GaPtZrLi in F-43m, #216, (110)-oriented surface, 6.7 Å thick film by HSE12 → calculated band gap 0.00 eV
Rh2Sc7Se2 in Imm2, #44 by HISS → calculated band gap 0.00 eV
ZnSiO3 (zinc metasilicate) in Pnc2, #30 by GW (G₀W₀@PBEsol) → calculated smallest direct gap 5.137 eV
Cu3Ti in P6_3/mmc, #194, (10-10)-oriented surface, 9.2 Å thick film by optB86b-vdW → density of states within about 0.2 eV of the Fermi level 0.731 states/eV per atom
ZrCrCN in R3m, #160, (11-20)-oriented surface, 9.4 Å thick film by r²SCAN (remark: not the ground state; doubtful) → density of states within about 0.2 eV of the Fermi level 0.363 states/eV per atom, spin polarisation near the Fermi level 8.58 %, largest spin moment on one atom 2.457 μB
In3CuIr2Mg3 in P-62m, #189, Cd substitutional on Mg, 1 out of 9 by AM05 (remark: doubtful: it includes the strain energy of another functional's geometry) → substitution energy 0.66 eV
MoV in Fd-3m, #227, (001)-oriented surface, 10.6 Å thick film by GGA-PBEsol → work function 3.81 eV
BiAgSrSe3 in P2_1/m, #11 by r²SCAN → lattice constant a 8.637 Å, lattice constant b 4.230 Å, lattice constant c 9.308 Å
PtTa2S6 in C2/m by SCAN+rVV10 → density of states within about 0.2 eV of the Fermi level 0.112 states/eV per atom
NbHf3C2Si2 in P3m1, #156 by PET-OMat-S (machine-learned potential) → bulk modulus 170 GPa
ordered Sc0.5In0.25Al0.25N in P4mm, #99, (110)-oriented surface, 4.5 Å thick film by HSE06 → electron affinity 2.02 eV
Pd2Se3 in R-3c, #167, (0001)-oriented surface, 10.9 Å thick film by GGA-PBEsol → surface energy 0.23 J/m²
Al3LaO6 in C2/c, #15, (001)-oriented surface, 10.9 Å thick film by HISS → calculated smallest direct gap 5.932 eV
ordered MoS0.5SeTe0.5, As substitutional on Se (site 2 of 2) in a sheet, 1 out of 12 by r²SCAN → substitution energy 1.76 eV
Zn6Au2Pd in C2/m, #12 by HISS → density of states within about 0.2 eV of the Fermi level 0.165 states/eV per atom
Zr2ScIr6Co3 in C2/m by r²SCAN+rVV10 → volume 14.8 Å³ per atom
Sc5CO5 in C2/m by GGA-PBEsol (remark: without LO-TO splitting) → highest zone-center phonon 641 cm⁻¹
Sr2Au3Ag in Cm, (010) surface, 9.4 Å film by GGA-PBEsol → work function 3.47 eV
MgZn2SeTe2 in P3m1 by HSE06 → calculated widest gap near the Fermi level 1.532 eV, calculated gap between filled and empty levels 1.532 eV
Sc2Ba2O5 in Pbam, #55, Cs substitutional on Ba, 1 out of 8 by GGA-PBEsol (remark: doubtful: the moment doesn't fit the electron count, so bands are partly filled on this k-mesh) → calculated widest gap near the Fermi level 2.775 eV, calculated gap between filled and empty levels 0.000 eV
ordered Sr0.5Ca1.5Zn in P4mm, #99 by PET-MAD-S 1.6 (machine-learned potential) → volume 32.0 Å³ per atom
VTa3Hf2C6 in P3m1, #156, Sc substitutional on Hf (site 2 of 2), 1 out of 8 by r²SCAN+SOC → density of states within about 0.4 eV of the Fermi level 0.276 states/eV per atom
Mo2WNb in F-43m, #216, Zr substitutional on W, 1 out of 8 by BEEF-vdW (remark: doubtful: it includes the strain energy of another functional's geometry) → substitution energy 0.35 eV
Ba3GeO in Pm-3m, #221 by GGA-PBEsol → bulk modulus 42 GPa
VAgK2Cl6 in P-3m1, #164, (10-10)-oriented surface, 11.9 Å thick film by HSE06 → ionization energy 6.42 eV
Fe3MnN4 in I-42m, #121, neutral antisite Mn on the Fe sublattice (site 2 of 2), 32 atoms per supercell, pure elements as reference by PET-OMat-S (machine-learned potential) → formation energy -0.40 eV
In2AuCoSb2 in R-3m, (11-20) surface, 8.9 Å film by TM → work function 4.46 eV
Al5FeRu4 in P4/mmm, #123, (110)-oriented surface, 6.3 Å thick film by MACE-MPA-0 (machine-learned potential) → surface energy 2.09 J/m²
ordered V3W0.5Mo0.5 in Amm2, #38, neutral missing vanadium atom (site 2 of 4), 32 atoms per supercell, pure elements as reference by r²SCAN+SOC (remark: doubtful: it includes the strain energy of another functional's geometry) → formation energy 3.33 eV
Pd2PtHf in I4/mmm, #139, (100)-oriented surface, 9.9 Å thick film by HSE12s → work function 4.26 eV
Ga4NP2As in Cm, #8, (010)-oriented surface, 9.3 Å thick film by LDA → electron affinity 4.55 eV
ordered GaAs0.8Sb0.2 in I-4m2, #119 by HSE06 → volume 24.1 Å³ per atom